DFT results

an In₀.₃₇₅Al₀.₀₆₂₅Ga₀.₅₆₂₅As/InAlAs (In content 93.75%) heterostructure, (001) orientation, at the in-plane lattice constant of InAs₀.₃₁₂₅P₀.₆₈₇₅ was studied in HSE06 + SOC, where its conduction-band offset (In₀.₉₃₇₅Al₀.₀₆₂₅As minus In₀.₃₇₅Al₀.₀₆₂₅Ga₀.₅₆₂₅As) equals -0.143 eV, its valence-band offset (In₀.₃₇₅Al₀.₀₆₂₅Ga₀.₅₆₂₅As minus In₀.₉₃₇₅Al₀.₀₆₂₅As) equals 0.018 eV, its calculated bandgap of In₀.₃₇₅Al₀.₀₆₂₅Ga₀.₅₆₂₅As equals 0.581 eV and its calculated bandgap of In₀.₉₃₇₅Al₀.₀₆₂₅As equals 0.456 eV. tetragonal AgLaOS(001) with a tetragonal Ta₂B(001) overlayer was studied in r²SCAN+rVV10, where its minimum distance across the interface d_min equals 2.74 Å and its interface dipole potential step ΔV equals 1.73 eV. Within r²SCAN+rVV10 with HSE06 band edges, P63/mmc Tc(10-10) on P-1 HfZrO4(110) [baddeleyite (110)] (remark: this method failed a lab check: a barrier's change between two metals on one substrate) is found to have an n-type Schottky barrier of 1.75 eV and a p-type Schottky barrier of 3.62 eV. Within r²SCAN with HSE06 band edges, the interface between Sc₃RuC₄ and AlGaAs₂(110) (remark: this method failed its lab check) is found to have an n-type Schottky barrier of 0.50 eV and a p-type Schottky barrier of 1.24 eV. Mo3Os on InAlAs2(110) was studied in r²SCAN with HSE06 band edges (remark: this method failed its lab check), where its n-type Schottky barrier equals 0.58 eV and its p-type Schottky barrier equals 0.78 eV. Within r²SCAN with hybrid band edges, a-Al₀.₅Zr₀.₅O₁.₀₇N₀.₄₆ deposited on GaN (remark: a learned potential made the glass) is found to have a valence-band offset (GaN minus Al₀.₅Zr₀.₅O₁.₀₇N₀.₄₆) of 0.116 eV. As measured, Ni on ZrO2 (cubic) has a Schottky barrier for electrons of 2.04 eV (single crystal, (001) face, yttria-stabilised, about 0.5 monolayer Al at interface, from gap 5.80 eV minus hole barrier, XPS). Within r²SCAN+rVV10 with HSE06 band edges, the baddeleyite-type ZrO₂(1̄11)/Ni(001) interface is found to have an n-type Schottky barrier of 1.79 eV. Within DFT (r2SCAN), a crystalline PdTa/a-Al₂O₃ gate stack, with 7 O/nm² at the interface (remark: a learned potential made the glass) is found to have a vacuum WF of the gate electrode with the dielectric removed of 5.478 eV and a work of separation with slabs frozen at the interface geometry of 2.133 J/m^2.